Computed values

| compound | symmetry | case | method | remark | D(E) averaged from about 0.2 eV below to about 0.2 eV above E<sub>F</sub> [states/eV per atom] |
|---|---|---|---|---|---|
| Zn-In-Sn compound ZnInSn | F-43m, #216 | (110) surface plane, 13.9 Å slab | DFT (r2SCAN) | doubtful | 0.444 |